First-principles data

Q: What does r2SCAN on HSE06 geometries give for a N–vacancy defect pair (N<sub>O</sub>–V<sub>O</sub>) in ferroelectric orthorhombic hafnium dioxide (charge 0, spin 1/2, on the O site with 3 Hf at a mean 2.10 Å and the O site with 4 Hf at a mean 2.18 Å, about C1 symmetry, nucleus: Hf with 5 O at 2.08 to 2.19 Å and 1 N at 2.12 Å, 3.92 Å from the atom with the most spin) (remark: hardly checked against measurements for such a metal; the electron may be partly the host's own; the orbital term is left out, and may be large; the isotropic part lacks core polarization)?
A: The ¹⁷⁷Hf isotropic hyperfine parameter a<sub>iso</sub> is 60.8 MHz and the ¹⁷⁷Hf dipolar HFC A<sub>dip</sub> (A∥ = A<sub>iso</sub> + 2A_dip) is 6.50 MHz.